DFT results

Crystal  Case  Functional  Remark  Result
cleavage of hydrogen from surface-bound CH2N, with HCN and H both staying adsorbed, on tetragonal MoSi2(112) terminated by silicon  -  RPBE//rev-vdW-DF2  not checked against measurements; the surface itself rearranges  reaction energy with each species adsorbed separately 0.11 eV
the reaction CC(C)NH2* → CCNH2* + C* on Co(0001)  -  RPBE//rev-vdW-DF2  not checked against measurements  reaction energy with each species adsorbed separately 0.52 eV
surface reaction Ru(C6H6)(chd)(ads) → Ru(C6H6)(ads) + chd(ads) on Ru(0001)  chd: 1,3-cyclohexadiene  RPBE//rev-vdW-DF2  this method puts whole depositions too far uphill  reaction energy with each species adsorbed separately -1.73 eV
H–N bond cleavage in adsorbed NH on Mo(111), leaving H* and N*  -  optB88-vdW//rev-vdW-DF2  not checked against measurements  reaction energy with each species adsorbed separately -0.37 eV
amorphous SiO2 with a surface Si-CH3 density of 4.1 nm⁻²  etch step (*O)2Si(CH3)2 + H2O(g) → (*O)2Si(CH3)(OH) + CH4(g) (H2O replacing CH3), at the Si that starts bonded to O at 1.64, O at 1.65, C at 1.84 and C at 1.85 Å, whose 1.85 Å bond breaks, 1.45 nm² cell  HSE06-D3(BJ)//r²SCAN+rVV10  not checked against measurements; may include the release of crowding strain; one patch of a glass that a learned potential made; one site of one small amorphous model  energy of the separated products relative to the separated reactants -1.11 eV; reaction energy from separated reactants to adsorbed products -1.40 eV
clean Si(001)-(2×1) apart from the reaction site  reaction C3H7* → H* + C3H6(g) (β-hydride elimination; the group's β H atom goes to the Si atom that bore the alkyl) at the two atoms of one dimer (Si-C3H7 and Si-H), 2.36 nm² cell  r²SCAN+rVV10  not checked against measurements  energy of reaction to the separated products 1.64 eV
bare W(110)  reaction Ru(EtCp)2 → C14H17Ru* + H* (by C-H scission; Ru(EtCp)2 = bis(ethylcyclopentadienyl)ruthenium) at a full inhibitor layer of butanethiol (bound by BuSH → C4H9* + S* + ½ H2; 2.7 per nm²), 1.48 nm² cell  rev-vdW-DF2//r²SCAN+rVV10  not checked against measurements; the inhibitors move aside, over an unknown barrier  ΔE_rxn (separated reactants → adsorbed products) -0.02 eV
the reaction CHCHCCHCHC* → CCHCHCCHC* + H* on Si-terminated C49-TiSi2(021) (axes a < c < b)  -  RPBE//rev-vdW-DF2  not checked against measurements; the surface itself rearranges  reaction energy with each species adsorbed separately 0.35 eV